compound  space group  system  functional  remark  result
orthorhombic gold gallium aluminum sulfide Au₁₇GaAl₁₈S₃₆  Amm2  -  hybrid DFT (HSE06)  -  calculated E_g^SOC 1.34 eV; theoretical density 5.98 g/cc; energy above the convex hull of competing phases 17 meV atom⁻¹
orthorhombic intermetallic Ag₁₄AlSn  Amm2  -  DFT (r2SCAN)  -  magnetic moment per atom 0.0 μB/atom
orthorhombic BrPS₂Zn₄  Pmn2₁  -  hybrid DFT (HSE06)  -  calculated electronic band gap 2.8 eV
hexagonal scandium trichloride  P6₃/mmc  -  hybrid DFT (HSE06)  -  calculated electronic band gap 4.2 eV
CsMoTcO7  Pma2  (010) surface  r2SCAN+U+rVV10  -  ionization energy 7.6 eV
monoclinic In₂S₂Se  Cm  -  hybrid DFT (HSE06)  -  calculated minimum direct band gap 1.09 eV; calculated E_g^SOC 0.80 eV
Ni3Sn-type lanthanum trialuminide  P6₃/mmc  -  DFT (r2SCAN)  -  magnetic moment per atom 0.0 μB/atom
Hf4ZnC3Bi  P21/m  -  DFT (r2SCAN)  -  formation energy per atom -0.8 eV per atom
SnO  P213  -  a learned potential, on slabs that it relaxed and DFT didn't  -  area-weighted surface energy of the Wulff shape (MLIP-relaxed slabs, no DFT relaxation) 0.58 J/m²; surface area share of the dominant form in the equilibrium morphology (slabs relaxed by ML potential, not DFT) 36 %; equilibrium crystal shape (ECS) flatness (slabs relaxed by ML potential, not DFT) 1; equilibrium morphology elongation (slabs optimised with an ML potential, not with DFT) 1; Wulff shape sphericity (MLIP-relaxed slabs, no DFT relaxation) 0.97
tetragonal tantalum cobalt gallium antimonide Ta₂Co₂GaSb  I-42d  (102) surface, no spin  r2SCAN+rVV10  -  surface energy σ 2.7 J/m²
orthorhombic intermetallic LaNiZn  Pnma  (210) surface  RPBE  on (210), next to La, Ni and Zn  RPBE activation energy for N₂ dissociation from the gas phase 0.59 eV; ΔE‡(N₂* dissociation, RPBE) 0.82 eV; RPBE energy of the N₂ dissociation transition state relative to the gas-phase molecule and clean surface 0.59 eV; DFT-RPBE energy of side-by-side N₂ dissociation products -0.69 eV
tetragonal barium zinc aluminum nitride BaZn₂Al₂N₄  P4/m  -  DFT (r2SCAN)  -  theoretical density 5.57 g/cc; energy above the convex hull of competing phases 71 meV atom⁻¹; cohesive energy (E_coh) 4.38 eV per atom
tetragonal GaIMgO₆  P4₂nm  (110) surface, atoms: as cut  band alignment in G0W0 (on r2SCAN's bands)  -  IP (G0W0) 10.21 eV; G0W0 electron affinity 6.57 eV
Rb2TeCl4  I4/mmm  (213) surface  r2SCAN+rVV10  -  surface energy σ 0.2 J/m²
trigonal intermetallic TaIr₃Pd₂  P-3m1  -  DFT (r2SCAN)  -  modulus of rigidity 133 GPa; Young's modulus 343 GPa
orthorhombic Ag₁₃Cu₁₀I₂₁Te₃  Pmm2  (010) surface, slab: large  DFT (r2SCAN)  -  adsorption energy E_ads of H at the r2SCAN level 0.06 eV; *CO adsorption energy ΔE from r2SCAN -0.80 eV; r²SCAN adsorption energy difference ΔE_H − ΔE_CO 0.86 eV
rhombohedral iron gallium antimonide Fe₆GaSb₃  R3m  -  DFT (r2SCAN)  -  cell volume per atom 16 Å³/atom
tetragonal LiMgO₁₆Sn₂Ta₃W  P-42₁m  -  DFT (r2SCAN)  -  bulk modulus B 157 GPa
cubic platinum digermanide  Pa-3  -  DFT (r2SCAN)  -  magnetic moment per atom 0.0 μB/atom
orthorhombic intermetallic TaRh₆Zn₅  Cmmm  -  DFT (r2SCAN)  -  cell volume per atom 14 Å³/atom
trigonal CaO₆RhTe  P312  -  DFT (r2SCAN)  -  formation energy per atom -1.6 eV per atom
orthorhombic Al₄OSi₆Sr₁₀  Immm  (001) surface  RPBE  -  RPBE adsorption energy of C 2.62 eV
orthorhombic antiperovskite Ca₃OSi  Pnma  -  r2SCAN+rVV10  -  magnetic moment per atom 0.0 μB/atom
rhombohedral K₃N₈O₈Sc₄Zr₈  R3m  -  DFT (r2SCAN)  -  theoretical density 5.09 g/cc; cohesive energy (E_coh) 6.56 eV per atom; Fermi-level density of states 0.168 per eV per atom